Computed values

1. Ba3Pd2Ge4, (110) film, about 8 Å thick (on the ordered crystal's own axes), with Pt for the outermost Pd: rev-vdW-DF2 density of electronic states g(E) within roughly 0.2 eV on either side of the Fermi level 0.633 states/eV per atom
2. (0 0 1)-oriented SrPtIn surface (P2_13, #198), thickness t = 7.0 Å: HSE06 density of electronic states g(E) within roughly 0.2 eV on either side of the Fermi level 0.356 states/eV per atom